Calculated properties

At the LDA on PBEsol geometries level, randomly located hydrogen interstitial defects (H_i) in NiSi (Pnma, no. 62) (N_defects/N_sites = 3.1/100) shows a Fermi-level DOS per atom of 0.27 states/(eV atom).
At the PBEsol on rescaled r²SCAN geometries level, a free-standing 1.77 nm thick (001) film of NbAs (I41md) (12 atomic layers, unlike faces with the top one Nb-terminated, with 8.3 H atoms/nm² adsorbed in an ordered layer on the top face) (remark: functionals differ widely on its moments) shows a DOS(E_F) normalised by the number of atoms in the conductor of 0.417 states/(eV atom).
According to RPBE on rescaled r²SCAN geometries, an unsupported Ø 1 nm nanowire with [001] axial orientation, made of TiSi2 (Fddd, no. 70) (axes chosen so that a < b < c, 48-atom Ti16Si32 repeat unit) (remark: partly reconstructed from the ideal cut; functionals differ widely on its moments) has a Fermi-level DOS per atom of 0.498 states/(eV atom).
At the PBEsol level, chemical (antisite) disorder in Al3Nb (I4/mmm, no. 139) (DO22 structure, LRO = 0.50, vs. 1 when fully ordered and 0 for random site occupancy) (remark: a cell changed shape, which a film might not allow) shows a Fermi-level DOS per atom of 0.46 states/(eV atom) and an energy per atom relative to the perfect crystal of 0.239 eV/atom.